Computed values

1. CH₃NC(CH₃)NCH₂ adsorbed on the Co/Si-terminated CoSi(100) surface: detailed balance with unit sticking on rev-vdW-DF2 (remark: this method missed its lab check on binding energies) log10(k_des/s⁻¹) at 200 °C -13.0, log10(k_des/s⁻¹) at 300 °C -7.4, log10(k_des/s⁻¹) at 400 °C -3.5
2. cyclo[CH2CH2CH2CH2CH2] adsorbed on Mo/N-terminated β-Mo2N(001): detailed balance with unit sticking on rev-vdW-DF2 (remark: this method missed its lab check on binding energies) log10(k_des/s⁻¹) at 200 °C 9.6, log10(k_des/s⁻¹) at 300 °C 10.7, log10(k_des/s⁻¹) at 400 °C 11.4
3. HCOOH adsorbed on Ir(111): detailed balance with unit sticking on rev-vdW-DF2 (remark: this method missed its lab check on binding energies) log10(k_des/s⁻¹) at 200 °C 9.2, log10(k_des/s⁻¹) at 300 °C 10.4, log10(k_des/s⁻¹) at 400 °C 11.3
4. AlBr₃ adsorbed on the Al-terminated Al₃Ti(110) surface: detailed balance with unit sticking on r2SCAN+rVV10//rev-vdW-DF2 (remark: the same calculation in rev-vdW-DF2 missed its lab check on binding energies) log10(k_des/s⁻¹) at 200 °C -6.6, log10(k_des/s⁻¹) at 300 °C -2.6, log10(k_des/s⁻¹) at 400 °C 0.2
5. AlHCl2 adsorbed on Al/Sc-terminated Al3Sc(111): detailed balance with unit sticking on RPBE//rev-vdW-DF2 (remark: the same calculation in rev-vdW-DF2 missed its lab check on binding energies) log10(k_des/s⁻¹) at 200 °C 6.3, log10(k_des/s⁻¹) at 300 °C 8.0, log10(k_des/s⁻¹) at 400 °C 9.2
6. Si₂H₆* on tetragonal MoSi₂(110) (Mo/Si termination): detailed balance with unit sticking on rev-vdW-DF2 (remark: this method missed its lab check on binding energies; an adsorbate has partly split) log10(k_des/s⁻¹) at 200 °C -5.5, log10(k_des/s⁻¹) at 300 °C -1.5, log10(k_des/s⁻¹) at 400 °C 1.2
7. SiH₃I adsorbed on the Si/Ti-terminated Ti₅Si₃(0001) surface: detailed balance with unit sticking on RPBE//rev-vdW-DF2 (remark: the same calculation in rev-vdW-DF2 missed its lab check on binding energies; its magnetic state may differ from rev-vdW-DF2's; the program warned about an electronic state; an adsorbate has partly split) log10(k_des/s⁻¹) at 200 °C -2.6, log10(k_des/s⁻¹) at 300 °C 0.8, log10(k_des/s⁻¹) at 400 °C 3.1
8. CH3C(O)CHCCH2 adsorbed on Mo(321): detailed balance with unit sticking on r2SCAN+rVV10//rev-vdW-DF2 (remark: the same calculation in rev-vdW-DF2 missed its lab check on binding energies) log10(k_des/s⁻¹) at 200 °C -34.3, log10(k_des/s⁻¹) at 300 °C -24.8, log10(k_des/s⁻¹) at 400 °C -18.1
9. CH₂NH on the (111) surface of rhodium: detailed balance with unit sticking on r2SCAN+rVV10//rev-vdW-DF2 (remark: the same calculation in rev-vdW-DF2 missed its lab check on binding energies; the slab's lower magnetic state isn't used) log10(k_des/s⁻¹) at 200 °C -2.4, log10(k_des/s⁻¹) at 300 °C 1.1, log10(k_des/s⁻¹) at 400 °C 3.5
10. WOCl₄* on Si-terminated t-WSi₂(112): detailed balance with unit sticking on rev-vdW-DF2 (remark: this method missed its lab check on binding energies; some starts fell apart, so it may be short-lived) log10(k_des/s⁻¹) at 200 °C -6.5, log10(k_des/s⁻¹) at 300 °C -2.4, log10(k_des/s⁻¹) at 400 °C 0.5
11. SiBr3CH3 adsorbed on Si-terminated Mo3Si(110): detailed balance with unit sticking on rev-vdW-DF2 (remark: this method missed its lab check on binding energies; an adsorbed state has a lower form, perhaps behind a barrier) log10(k_des/s⁻¹) at 200 °C 10.5, log10(k_des/s⁻¹) at 300 °C 11.5, log10(k_des/s⁻¹) at 400 °C 12.2
12. HfCl₃ adsorbed on the Hf/N-terminated HfN(100) surface: detailed balance with unit sticking on optB88-vdW//rev-vdW-DF2 (remark: the same calculation in rev-vdW-DF2 missed its lab check on binding energies) log10(k_des/s⁻¹) at 200 °C -25.3, log10(k_des/s⁻¹) at 300 °C -17.7, log10(k_des/s⁻¹) at 400 °C -12.5
13. TaCl3 adsorbed on N-terminated ε-TaN(10-11): detailed balance with unit sticking on RPBE//rev-vdW-DF2 (remark: the same calculation in rev-vdW-DF2 missed its lab check on binding energies; may be bound too weakly, as this method favours another spin) log10(k_des/s⁻¹) at 200 °C -26.1, log10(k_des/s⁻¹) at 300 °C -18.5, log10(k_des/s⁻¹) at 400 °C -13.3
14. Ni(CH2CHCH2)2 adsorbed on Ni-terminated δ-Ni2Si(100) (axes b < a < c): detailed balance with unit sticking on optB88-vdW//rev-vdW-DF2 (remark: the same calculation in rev-vdW-DF2 missed its lab check on binding energies) log10(k_des/s⁻¹) at 200 °C -10.6, log10(k_des/s⁻¹) at 300 °C -5.6, log10(k_des/s⁻¹) at 400 °C -2.1
15. adsorbed Pt(CH₂CHCH₂)₂ on the Si-terminated (011) facet of PtSi (axes chosen so that b < a < c): detailed balance with unit sticking on r2SCAN+rVV10//rev-vdW-DF2 (remark: the same calculation in rev-vdW-DF2 missed its lab check on binding energies) log10(k_des/s⁻¹) at 200 °C -28.8, log10(k_des/s⁻¹) at 300 °C -20.7, log10(k_des/s⁻¹) at 400 °C -15.0
16. ZrI4 adsorbed on Si-terminated ZrSi2(021) (axes c < a < b): detailed balance with unit sticking on optB88-vdW//rev-vdW-DF2 (remark: the same calculation in rev-vdW-DF2 missed its lab check on binding energies; some starts fell apart, so it may be short-lived) log10(k_des/s⁻¹) at 200 °C -5.7, log10(k_des/s⁻¹) at 300 °C -1.7, log10(k_des/s⁻¹) at 400 °C 1.1